First-principles data

Calculations on the initial uptake of tricarbonyl(trimethylenemethane)ruthenium with no inhibitor on bare Ru(0001) versus amorphous Si2N2O with 1.7 NH2, 3.4 OH and 3.4 NH per nm² (precursor at 10 Pa) with transition-state theory on optB88-vdW//r2SCAN+rVV10 (no better than guessing on published processes) (remark: r2SCAN+rVV10 missed its lab check on sticking probabilities; first steps on ideal surfaces, not a film's selectivity; one patch of a glass that a learned potential made; the limits are for a further step that takes 1 s or no time; the slab has a lower form; this approach missed its lab check on selectivity; uptake on Ru(0001) may be too high) yield a lower limit of log10 of the uptake rate on Ru(0001) over that on Si2N2O (150 °C) of 6.9, a lower limit of log10 of the uptake rate on Ru(0001) over that on Si2N2O (250 °C) of 6.5, a lower limit of log10 of the uptake rate on Ru(0001) over that on Si2N2O (350 °C) of 6.2, a upper limit of log10 of the uptake rate on Ru(0001) over that on Si2N2O (150 °C) of 10.9, a upper limit of log10 of the uptake rate on Ru(0001) over that on Si2N2O (250 °C) of 11.8 and a upper limit of log10 of the uptake rate on Ru(0001) over that on Si2N2O (350 °C) of 10.5.